DFT results

formula	symmetry	case	theory	remark	spin-up minus spin-down electron count in the atom's Voronoi cell [electrons]
diamond cubic Si	Fd-3m	Au on Si's site next to interstitial C, charge 0, spin 3/2, about Cs symmetry, nucleus: Si with 3 Si at 2.34 to 2.35 Å and 1 Au at 2.49 Å, 5.06 Å from the atom with the most spin, mean of 2 alike	DD-PBE0 on HSE06 geometries	a state with opposed spins is lower; the ground state is unsure	0.245